DFT results

Crystal & Space group & observed & Theory & Remark & Result \\
\hline
NaNbB$_{3}$H & Cmcm & - & r²SCAN & - & net spin moment 0.00 μB/atom \\
chalcopyrite MgGeAs$_{2}$ & - & - & r²SCAN+rVV10 & - & V/N 24.4 Å³ per atom \\
ZnMn$_{2}$FeF$_{8}$ & Immm & - & PBE & - & net spin moment 0.50 μB/atom \\
K$_{3}$Cu$_{2}$O$_{4}$ & Cmcm & - & r²SCAN & - & crystallographic density D$_{x}$ 3.49 g/cm3; energy relative to competing phases 10 meV per atom; cohesive energy (E$_{coh}$) 3.62 eV per atom \\
TaPdPt & Ama2 & - & r²SCAN & - & crystallographic density D$_{x}$ 16.74 g/cm3; energy relative to competing phases -24 meV per atom; cohesive energy (E$_{coh}$) 6.58 eV per atom; electronic DOS g(E$_{F}$) 0.37 per eV per atom \\
Ba$_{3}$SiO$_{4}$I$_{2}$ & C2/c & - & PBE & - & formation energy from the elements -2.67 eV per atom \\
Y2CH2 & P-3m1 & - & PBE & - & shear modulus 66 GPa; Young's modulus 161 GPa \\
NaSiH$_{3}$ & R3m & - & r²SCAN & - & crystallographic density D$_{x}$ 1.24 g/cm3; energy relative to competing phases 65 meV per atom; cohesive energy (E$_{coh}$) 2.60 eV per atom \\
Cs$_{3}$CoFeO$_{5}$ & Pc & - & r²SCAN+rVV10 & - & V/N 19.7 Å³ per atom \\
KFePdF$_{6}$ & Pmna & - & r²SCANh & - & formation energy from the elements -2.43 eV per atom \\
Cs$_{3}$SrInPb$_{3}$ & Cmc2$_{1}$ & - & r²SCAN & - & crystallographic density D$_{x}$ 5.28 g/cm3; energy relative to competing phases 40 meV per atom; cohesive energy (E$_{coh}$) 2.26 eV per atom \\
CaYTa$_{2}$N$_{4}$ & Pnnm & - & r²SCAN & - & formation energy from the elements -1.53 eV per atom \\
calcium oxyapatite (Ca$_{10}$O(PO$_{4}$)$_{6}$) & - & - & G0W0 with the Bethe-Salpeter equation (from r²SCAN) & - & calculated optical bandgap at the G0W0/BSE level 4.15 eV; G0W0-BSE energy of the first direct exciton 4.16 eV; calculated binding energy of the exciton associated with the optical gap 1.26 eV \\
Ca$_{2}$ZnAs$_{2}$ & Cmc2$_{1}$ & - & r²SCAN & - & net spin moment 0.00 μB/atom \\
ErAuIn & P-62m & - & r²SCAN & - & crystallographic density D$_{x}$ 11.96 g/cm3; energy relative to competing phases -58 meV per atom; electronic DOS g(E$_{F}$) 0.27 per eV per atom \\
Co(OH)F & Pmn2$_{1}$ & - & r²SCAN+rVV10 & - & net spin moment 0.00 μB/atom \\
CuCoO(AsO4) & C2/c & - & r²SCAN+U & - & net spin moment 0.00 μB/atom \\
YBiMn$_{2}$O$_{6}$ & Pmc2$_{1}$ & - & r²SCAN & - & formation energy from the elements -2.35 eV per atom \\
alpha-Ta$_{5}$Si$_{3}$ & I4/mcm & density = 13.06 g/cm³ (given as specific gravity) & PBE & - & crystallographic density D$_{x}$ 12.81 g/cm3; energy relative to competing phases -57 meV per atom; cohesive energy (E$_{coh}$) 7.41 eV per atom; electronic DOS g(E$_{F}$) 0.37 per eV per atom \\
Ni$_{3}$O$_{2}$(PO$_{4}$) & P$\bar{3}$m1 & - & PBE & - & crystallographic density D$_{x}$ 5.16 g/cm3; energy relative to competing phases 146 meV per atom; cohesive energy (E$_{coh}$) 4.77 eV per atom; electronic DOS g(E$_{F}$) 0.45 per eV per atom \\
KLa$_{2}$GaS$_{5}$ & I4/mcm & - & r²SCAN+rVV10 & - & first-stage gravimetric sulfur release capacity 3.5 % \\
Re$_{4}$CoB & I422 & - & r²SCAN & - & crystallographic density D$_{x}$ 18.27 g/cm3; energy relative to competing phases 135 meV per atom; cohesive energy (E$_{coh}$) 6.86 eV per atom; electronic DOS g(E$_{F}$) 0.77 per eV per atom \\
LiNiFeV$_{2}$O$_{8}$ & Cm & - & r²SCAN+U & - & calculated smallest valence-to-conduction band separation at the same k-point 2.41 eV \\
LaMnNiSi$_{2}$ & I$\bar{4}$m2 & - & r²SCAN & - & V/N 17.3 Å³ per atom \\
V$_{2}$FeB$_{2}$ & P4/mbm & - & r²SCAN & - & crystallographic density D$_{x}$ 6.35 g/cm3; energy relative to competing phases 51 meV per atom; cohesive energy (E$_{coh}$) 5.96 eV per atom; electronic DOS g(E$_{F}$) 0.40 per eV per atom \\
Fe$_{3}$As$_{2}$P$_{4}$ & Pnnm & - & r²SCAN & - & V/N 13.4 Å³ per atom \\
MgVICl$_{3}$ & P3m1 & - & r²SCAN+U & - & calculated VBM–CBM gap 2.94 eV \\
LaEu$_{2}$F$_{7}$ & Imm2 & - & r²SCAN & the magnetic order is undecided & largest atomic magnetic moment 6.78 Bohr magnetons; magnetisation μ$_{0M}$ 1.11 T; energy change from FM to the most stable non-FM ordering 0.0 meV per magnetic atom \\
Y$_{4}$MgH$_{6}$ & I4/mmm & - & r²SCAN & - & ΔE for H$_{2}$ release 2.37 eV per molecule; first-step weight loss due to H$_{2}$ release 1.57 % \\
TaV$_{4}$P$_{5}$ & P$\bar{6}$m2 & - & r²SCAN & - & electronic DOS g(E$_{F}$) 0.388 per eV per atom \\
TlAl$_{3}$Te$_{5}$ & Cm & - & HSEsol & - & net spin moment 0.00 μB/atom \\
Li$_{3}$Sb$_{5}$O$_{13}$ & P1 & - & r²SCAN & - & V/N 13.0 Å³ per atom \\